- tetragonal RhPt (P4/mmm): DFT-r2SCAN resistivity–mean free path product along the worst axis 3.44 ×10⁻¹⁶ Ω m²
- triclinic C14H13BN6ORuS (P-1): r²SCAN+rVV10 O 2p orbital occupancy per atom 4.5, centre of gravity of the occupied O 2p states with respect to the top of the valence band -6.59 eV, N 2p orbital occupancy per atom 3.3, centre of gravity of the occupied N 2p states with respect to the top of the valence band -6.02 eV, H 1s orbital occupancy per atom 0.7, centre of gravity of the occupied H 1s states with respect to the top of the valence band -7.09 eV
- tetragonal RhIr2Ga3 (P4/mmm): DFT-r2SCAN D(EF) 0.27 per eV per atom
- tetragonal Nb4VW5 (P4/mmm): DFT-r2SCAN volume per atom 16.4 Å^3/atom
- orthorhombic Y4Zn3Al (Pmmm): DFT-r2SCAN (remark: metallic, and in good metals electrons carry most of the heat) B/G 1.57, speed of sound (longitudinal) 4.81 km/s, shear sound velocity 2.82 km/s, average sound velocity 3.13 km/s, characteristic Debye temperature Θ 328 K, minimum lattice thermal conductivity 0.72 W/mK
- monoclinic NaCeAgSe3 (P2_1/m): r²SCAN+rVV10 centre of gravity of the occupied Se 4p states with respect to the top of the valence band -2.23 eV
- monoclinic Ag4Mg2F9 (C2/c): DFT-r2SCAN resistivity–mean free path product along the worst axis 590 ×10⁻¹⁶ Ω m², current spin polarisation P -100 %
- hexagonal VSi2: DFT-r2SCAN average partial charge on vanadium by Bader partitioning 0.89 e, average partial charge on silicon by Bader partitioning -0.44 e